Simulation summary

formula & symmetry & theory & formation energy [eV per atom] \\
\hline
FeZn5 & Cm & DFT-r2SCAN & 0.0 \\